| compound | space group | system | functional | remark | result |
|---|---|---|---|---|---|
| chalcopyrite CuGaS2 | - | Sc on the Cu site (Sc_Cu), 1 out of 10 | r²SCAN | - | lattice constant a 5.371 Å; lattice constant c 10.58 Å; mean distance from the doped site to its 4 nearest neighbours 2.479 Å; change in volume per atom 2.661 % |
| BGa2P3 | Cm, no. 8 | (010) face, t_film = 16.3 Å | r²SCAN | - | mean distance to the nearest neighbour 2.114 Å; distance between the film's outermost nuclei 15.21 Å; shortest distance between two atoms 1.959 Å |
| Pt2Se8SnTi | P-1, no. 2 | - | r2SCAN+rVV10 | - | lattice constant a 3.710 Å; lattice constant b 6.521 Å; lattice constant c 11.82 Å |
| Cu2NiSr | R3m, no. 160 | (11-20) face, t_film = 6.2 Å | r²SCAN | - | mean distance to the nearest neighbour 2.474 Å; distance between the film's outermost nuclei 4.483 Å; shortest distance between two atoms 2.318 Å |
| Ba4Ta2O9 | P63/m | - | r2SCAN+D3(BJ) | doubtful: it includes the strain energy of another functional's geometry | formation energy -3.3 eV per atom |
| NiSb2U | P4/nmm, no. 129 | (101) face, t_film = 7.7 Å | PBEsol+SOC | - | surface energy 1.2 J/m² |
| RhCu2Al3 | P-3m1 | (11-20) surface, 6.3 Å film | GGA-PBEsol | - | work function 4.8 eV |
| CsRbPtC2 | P3m1 | - | GGA-PBEsol | - | volume 27 Å³ per atom |
| HNSr | Cmcm, no. 63 | (010) face, t_film = 12.6 Å | LDA | - | ionization potential 2.5 eV |
| Al6CuRh5 | Immm, no. 71 | - | GGA-PBEsol | without LO-TO splitting | highest zone-center phonon frequency 371 cm⁻¹ |
| NbCo2Al3 | P4/mmm | (110) surface, 4.0 Å film | MS-PBEl | - | work function 4.4 eV |
| tetragonal double perovskite O6Sr2WZn | - | (100) face, t_film = 5.5 Å | GGA-PBEsol | - | electron affinity 2.0 eV |